With r²SCAN, we obtain for an O atom (bonded to 3 In and 1 Ga; to 2 In and 1 Ga without the defect; 2.71 Å from the defect) at an O vacancy with one H 2.6 Å away (charge -1; as H on metal; the missing O was bonded to 3 In and 1 Ga; the metals nearest to the vacant site are In at 1.7 Å, Ga at 2.2 Å, In at 2.2 Å, Ga at 2.5 Å and Ga at 3.5 Å) in amorphous indium-gallium oxide (2:1 In:Ga) (remark: such values missed their lab check; a learned potential made the glass; metals trap two of the electrons, and in HSE06 such forms are almost never as stable as charge +1; the sign means little, as η is near 1) a C_Q (e²qQ/h) of ¹⁷O of 1.99 MHz and a η (EFG) of 0.93.
Calculations on the etch step (*O)SiF3 + HCl(g) → *OH + SiClF3(g) (HCl breaking the last Si-O back bond; once the site has reacted with 2 HF) on amorphous SiO2 with 1.4 free OH per nm² (at the Si that starts bonded to F at 1.56, F at 1.57, F at 1.58 and O at 1.59 Å, whose 1.59 Å bond breaks, 1.45 nm² cell) with HSE06-D3(BJ)//r2SCAN+rVV10 (remark: not checked against measurements; one patch of a glass that a learned potential made; one site of one small amorphous model; the surface is metastable, as it has a lower form) yield a reactant adsorption energy (negative if bound) of -0.39 eV, a reaction energy from separated reactants to separated products of 0.59 eV, a ΔE (separated reactants → adsorbed products) of 0.07 eV and an energy required to desorb the volatile reaction product of 0.52 eV.
Calculations on a surface Zn atom (bonded to 3 O, and to O of the adsorbate; 1.4 Å below the adsorbate-free surface's top heavy atom) beside intact adsorbed acetylacetone (enol) on hydroxylated w-ZnO(0001) with a bridging OH coverage of 5.6 nm⁻² (surface coverage 0.92 nm⁻²) with PBEsol ΔSCF on r2SCAN+rVV10 geometries (remark: the slab has an unscreened polarization field; the slab's own field lowers the top's lines by roughly 0.2 eV against the substrate's; at best metastable, as a reacted form is lower; a bond of the surface opens) yield a ΔBE(Zn 2p3/2) vs. the substrate peak of 0.35 eV.
With RPBE, we obtain for a single Ru atom adsorbed at an A-type, square-microfaceted step of Au(111) (remark: the same calculation in r2SCAN+rVV10 missed its lab check on metal adatoms; the adatom is metastable, as it's lower once it enters or rearranges the surface) an E_ads at the step foot (vs. free atom, negative = bound) of -3.410 eV.
Calculations on a Zn atom (with a share of the trapped electrons; neighbours O at 2.00, 2.08 and 2.24 Å; nearest metal Zn at 2.42 Å; 2.84 Å from the defect) at an O vacancy holding one H (charge -1; as H on metal; the missing O was bonded to 1 Ga and 2 Zn; nearest metals Ga at 1.7 Å, Zn at 2.0 Å, Zn at 2.3 Å, Zn at 2.8 Å and Ga at 3.6 Å) in amorphous Ga-Zn oxide (Ga:Zn = 1:1) with LAK ΔSCF on r2SCAN geometries (remark: not checked against measurements; a learned potential made the glass; it may ionize in a larger cell; metals trap two of the electrons; without the cell's charged background, about 0.2 eV higher per unit of positive charge) yield a ΔBE(Zn 2p) relative to the Zn mean in the defect-free film of -0.21 eV.
Calculations on cation-deficient rocksalt ZnO with 8.33% Y and 4.17% compensating vacancies on the cation sublattice (no applied stress, one SQS realization with cell contents Zn42Y4O48) with r²SCAN (remark: the same calculation in r2SCAN+rVV10 missed its lab check) yield an energy difference from the wurtzite phase, E − E_wurtzite of 127.1 meV per formula unit.
Calculations on interstitial Cl in MgZn7Se8 (space group F-43m) (an ordered alloy, with the pure elements as reservoirs) with rev-vdW-DF2 with HSE06 band edges (remark: a lower state may be missing; not checked against measurements) yield a defect formation energy E^f for a mid-gap Fermi level of 1.11 eV and a preferred defect charge q with the electron chemical potential at mid-gap of 1 e.
With harmonic transition-state theory on rev-vdW-DF2, we obtain for the reaction NiCp(NO)* → Ni(Cp)* + NO* on Al/Ni-terminated NiAl(110) precovered with 10.7 H per nm² (cell cross-section 0.94 nm^2) (remark: this method missed its lab check on clean surfaces' barriers; the layer rearranges into a higher form than its reference, and a lower one may exist; the barrier may be too high, as the path starts above the reactants' lowest state; may be too fast, as any rise to the separated fragments isn't counted) a log10 of the forward rate coefficient in s⁻¹ at 200 °C of 3.2, a log10 of the forward rate coefficient in s⁻¹ at 300 °C of 4.9 and a log10 of the forward rate coefficient in s⁻¹ at 400 °C of 6.1.
With HSE06, we obtain for a Si vacancy with added 3 H near the interface of pseudomorphic Si0.5Ge0.5 on Si(001) (3.4 Å from interface 1 on the Si side) (remark: one site in one model; shallow levels aren't counted) a preferred charge state in the p-type limit (Fermi level at the Si0.5Ge0.5 VBM) of 0.00 e and a stable charge state at the CBM of Si0.5Ge0.5 of -1 e.
With DD-PBE0 on HSE06 geometries, we obtain for the complex formed by a substitutional Ga dopant and a substitutional Au dopant (GaSi–AuSi) in Si (elemental silicon) (charge -1, spin 1/2, about Cs symmetry, nucleus: Si with 3 Si at 2.32 to 2.36 Å and 1 Au at 2.36 Å, 4.1 Å from the atom with the most spin) (remark: rough, as it's sensitive to the k-mesh; the isotropic part lacks core polarization) an isotropic HFCC of ²⁹Si of 20.4 MHz and a silicon-29 dipolar hyperfine coupling constant (A∥ − A_iso)/2 of 1.19 MHz.
With r2SCAN+rVV10 on rescaled r2SCAN geometries, we obtain for N migration by the interstitial mechanism in TiSi2 (space group Cmcm) (remark: not checked against measurements; an unconverged hop may be higher) a migration barrier for 3D diffusion without ZPE correction of 1.51 eV and an Em for 3D diffusion (incl. r2SCAN ZPE) of 1.49 eV.
With r2SCAN+rVV10, we obtain for the band of the bend of IrH bonded to 9 Ir and Si (mixed with the Si-Cl stretch of Cl bonded to Ir and Si; the lower in wavenumber of 2 such; one mode per cell) at the reacting site before the step SiH2Cl* → SiH2* + Cl* (earlier: SiH2Cl2 dissociates at its bond to Cl) on bare Ir(111) surface (supercell cross-section 1.0 nm²) (remark: one H had left the Si atom beforehand, which the equation doesn't show) a relative contribution of the named vibration to the band of 46 %.
Calculations on Y_Ti in a-Ru50Ti50 (averaged over sites) with r²SCAN (remark: not checked against measurements; a learned potential made the glass; only 1 site gave a value) yield a formation energy of the substitutional atom, bulk Y and Ti references of 1.63 eV.
Calculations on the first transition state in the aqueous cleavage of the Ge-Ge bond of GeH2(OH)-GeH3 (a cluster model of germanium) by HF2⁻ with NH4⁺ (3 further explicit waters, etchant at 1 mol/L, its parts already together, direct path with no adduct; at this point: Ge-F forms, Ge-Ge breaks and 2 H transfers) with ωB97M-V/SMD//B3LYP-D4 yield a Wiberg bond index (WBI) for the Ge-Ge bond to the departing group of 0.06, a net atomic charge of the germanium centre from intrinsic atomic orbitals of 1.23 e, an IAO charge on the leaving Ge of -0.40 e and a Ge-F Wiberg bond order (forming bond) of 0.59.
Calculations on an O atom (of a hydroxyl; neighbours Ga at 1.96 Å (which has 4 O), In at 2.20 Å (6 O), In at 2.49 Å (6 O); H at 0.982 Å; 0.98 Å from the defect) at interstitial H (charge +1; as a hydroxyl; nearest metals Zn at 2.4 Å, Ga at 2.5 Å, Ga at 2.6 Å, In at 2.8 Å and In at 3.0 Å) in amorphous InGaZnO4 with a low mass density of 4.75 g cm⁻³ (broadening width 1 eV, energies corrected to reproduce the experimental peak in ZnO) with r2SCAN with half a core hole (remark: such values missed their lab check; a learned potential made the glass; includes a lasting rearrangement of the glass) yield an O K-edge onset energy (σ = 0.25 Mb) of 533.36 eV, a centre of gravity of the oxygen K-edge X-ray absorption spectrum over 528–548 eV of 540.16 eV and a X-ray energy at which the O K-edge absorption has its only peak of 539.4 eV.
Calculations on the complex formed by a Li interstitial and N at the O position (Li_i–N_O) in m-hafnium(IV) oxide (charge +1, spin 1/2, on the O site with 3 Hf at a mean 2.08 Å, about C1 symmetry, nucleus: Li with 4 O at 1.81 to 2.27 Å, 1 N at 2.11 Å and 3 Hf at 2.46 to 2.75 Å, part of the defect, 2.11 Å from the atom with the most spin) with HSE06 (remark: this charge is never the stable one) yield an a_iso(⁷Li) of -1.19 MHz, a lithium-7 axial hyperfine parameter (A∥ − a_iso)/2 of 2.33 MHz, a ⁷Li quadrupolar coupling constant CQ of 0.24 MHz, a quadrupole asymmetry parameter of 0.68 and a net unpaired spin inside the atomic Voronoi polyhedron of 0.002 electrons.
Calculations on CH2OH on I-precovered Mo(321) (6.3 I/nm²) (cell cross-section 1.11 nm^2) with rev-vdW-DF2 yield a nearest surface Mo distance from adsorbate C of 2.39 angstrom, a nearest surface Mo distance from adsorbate O of 2.13 angstrom, a C–H bond distance in the adsorbate of 1.10 angstrom, a C–O bond distance in the adsorbate of 1.49 angstrom and an O–H bond distance in the adsorbate of 0.98 angstrom.
Calculations on gas-phase ligand exchange between WBr5 and AlCl3 to form WBr4Cl and AlBrCl2 with collision-limit rate theory on PW6B95-D3(BJ)//ωB97X-D3(BJ) (remark: not checked against measurements; no saddle was found, and the real rate may be far lower; strong spin-orbit coupling is left out) yield a log10 of an upper limit on the rate constant (cm³ molecule⁻¹ s⁻¹) at 100 °C in the high-pressure limit of -9.9, a log10 of an upper limit on the rate constant (cm³ molecule⁻¹ s⁻¹) at 200 °C in the high-pressure limit of -9.8, a log10 of an upper limit on the rate constant (cm³ molecule⁻¹ s⁻¹) at 300 °C in the high-pressure limit of -9.8 and a log10 of an upper limit on the rate constant (cm³ molecule⁻¹ s⁻¹) at 400 °C in the high-pressure limit of -9.7.
Calculations on wurtzite AlN with Mg on 16.7% of the cation sites and Si on 16.7% of the cation sites ((0001) film at 0% biaxial strain, one quasi-random Al32Mg8Si8N48 cell, uniform polarization reversal through the layered hexagonal structure) with HSE06 on r2SCAN+rVV10 geometries yield a calculated bandgap energy (at the transition state) of 4.31 eV.
With r²SCAN, we obtain for Sb diffusion along the [1-100] symmetric tilt boundary with a (11-21) boundary plane in hcp Ru (remark: this method missed its lab check) a diffusion activation energy along [1-100], including any defect formation of 3.13 eV, a diffusion activation energy along [11-2-6], including any defect formation of 3.13 eV, an activation energy difference relative to bulk diffusion, along the easiest direction of -1.61 eV and a segregation-corrected activation energy difference, Qgb + E_seg − Q_bulk (easiest direction) of -2.18 eV.
Calculations on a Zn atom (bonded to 4 O at 1.94 to 2.02 Å) in amorphous indium-zinc oxide (1:3 In:Zn) (quenched structure 5, no defects) with r²SCAN (remark: such values missed their lab check; a learned potential made the glass) yield a C_Q (e²qQ/h) of ⁶⁷Zn of 14.1 MHz and a η (EFG) of 0.87.
Calculations on the reaction B-O + H2 → B-H + H-O of one molecule with one B-O bond in BSG dielectric containing four boron atoms per 15 silicon atoms (represented by Si30B8O72) (for cleavage of one typical 1.36 Å bond between the B under attack (bound to 3 O) and the departing O (bound to 1 B and 1 Si, bond angle 149°)) with r2SCAN+rVV10 (remark: this method missed its lab check on reaction energies; the glass is a bond-switching model) yield an energy of reaction from the separated gas molecule and glass, negative when energetically favored of 0.97 eV.
With r²SCAN, we obtain for an ordered alloy with Pd substituting for 1 of 16 W atoms in W (wolfram) (space group Im-3m) (W15Pd cell in Pm-3m, no net charge, uniaxial-stress tension in [100], other stress components zero) a true stress at 1% elongation of 3.48 GPa, a true stress at 2.5% elongation of 8.23 GPa, a true stress at 5% elongation of 15.0 GPa, a true stress at 7.5% elongation of 20.0 GPa, a true stress at 10% elongation of 22.7 GPa and a true stress at 12.5% elongation of 24.1 GPa.
Calculations on the reaction Al-O + H2 → Al-H + H-O of one molecule with one Al-O bond in vitreous Al2SiO5 (for cleavage of one 1.7 Å bond chosen for its low transition- and final-state energies, with attack on Al bound to 4 O and the leaving O bridging 2 Al at 126°) with r2SCAN+rVV10 (remark: barely checked against measurements; a learned potential made the glass; other bonds change too; probably about 0.2 eV too low, to judge by coupled cluster on molecules; the search is unsure in glasses with a metal; the attacked bond doesn't fully break) yield a transition-state energy relative to the gas-phase molecule and pristine glass of 0.74 eV and a reaction barrier measured from the molecule's most stable state beside the bond of 0.79 eV.
With HSE06 on r2SCAN geometries, we obtain for an O atom (bonded to 4 In at 2.13 to 2.53 Å) in amorphous indium-zinc oxide (1:2 In:Zn) (quenched structure 3, no defects) (remark: such values missed their lab check; a learned potential made the glass) a C_Q (e²qQ/h) of ¹⁷O of 2.51 MHz.
With r²SCAN, we obtain for an O atom (bonded to 3 In and 1 Ga; to 2 In and 1 Ga without the defect; 3.16 Å from the defect) at an O vacancy holding one H (charge -1; as H on metal; the missing O was bonded to 1 In and 2 Ga; nearest metals Ga at 1.7 Å, In at 1.9 Å, Ga at 2.1 Å, Ga at 3.1 Å and Ga at 3.6 Å) in amorphous indium-gallium oxide (1:5 In:Ga) (remark: such values missed their lab check; a learned potential made the glass; metals trap two of the electrons, and in HSE06 such forms are almost never as stable as charge +1) a C_Q (e²qQ/h) of ¹⁷O of -3.69 MHz and a η (EFG) of 0.25.
Calculations on an In atom (neighbours O at 2.04, 2.05, 2.15, 2.31 and 2.34 Å; nearest metal In at 3.32 Å; 2.58 Å from the defect) at interstitial H (charge +1; as a hydroxyl; nearest metals In at 2.6 Å, In at 2.7 Å, In at 2.8 Å, In at 2.9 Å and In at 3.0 Å) in amorphous indium-zinc oxide (2:1 In:Zn) with r²SCAN (remark: not checked against measurements; a learned potential made the glass; without the cell's charged background, about 0.2 eV higher per unit of positive charge; with the core hole its sign may differ) yield an initial-state chemical shift of the In 1s binding energy from its mean in the defect-free film of 0.56 eV and an initial-state In 1s core-level binding energy shift relative to the same atom in the defect-free structure of 0.44 eV.
With r²SCAN, we obtain for one F atom captured by the W monovacancy in W2C (tungsten hemicarbide) (space group P-31m) (F with 3 W and 1 C neighbors) a Bader charge on F of -0.76 e and a F Bader volume of 9.4 Å³.
With r2SCAN+rVV10, we obtain for the reaction CH3* + H* → CH4(g) (recombinative desorption) at two top atoms that face each other across a trough (Al-CH3 and Sb-H) on otherwise adsorbate-free AlSb(110) surface (periodic surface cell, 1.61 nm²) a change in activation barrier due to zero-point energy of -0.04 eV and a ZPE(separated products) − ZPE(initial state) of 0.07 eV.
With DD-PBE0 on HSE06 geometries, we obtain for S at the O position (SO) in HfZrO4 (hafnium zirconate) (space group Pc) (polar orthorhombic phase, Hf and Zr in alternate (001) planes, charge +1, spin 1/2, on the O site with 2 Hf and 1 Zr at a mean 2.11 Å, about C1 symmetry, nucleus: Hf with 6 O at 2.03 to 2.25 Å and 1 S at 2.37 Å, 2.37 Å from the atom with the most spin) (remark: this charge is never the stable one; the isotropic part lacks core polarization) an isotropic hyperfine coupling constant of ¹⁷⁷Hf of -13.6 MHz and a dipolar ¹⁷⁷Hf hyperfine coupling constant T (A∥ = a_iso + 2T) of -0.68 MHz.
Calculations on gaseous Nb((CH3)3CN)(N(CH3)2)3 (10 Pa in 100 Pa of N2) with unimolecular rate theory on ωB97M-V//PBE0-D3(BJ) (remark: this method missed its lab check on main-group rates) yield a log10 of an upper bound on the total one-step unimolecular decomposition rate in s⁻¹ at 300 °C of -1.6 and a log10 of an upper bound on the total one-step unimolecular decomposition rate in s⁻¹ at 400 °C of 1.1.
With DD-RSH-CAM, we obtain for a Mn interstitial (Mn_i) in S3SeZn4 (space group P-43m) (atomically ordered alloy) (remark: a lower state may be missing; this method missed its lab check on levels) a zero-phonon line for hole capture in charge state +1 of 3.01 eV, a reorganization energy for hole capture by the q = +1 defect of 1.16 eV, an average phonon energy for hole capture in charge state +1 of 24 meV, a HR factor S, lower limit (h⁺ capture, charge state +1) of 49.0, a classical barrier for nonradiative hole capture in charge state +1 of 0.75 eV and an emission maximum assuming radiative hole capture by a center of charge +1 of 1.86 eV.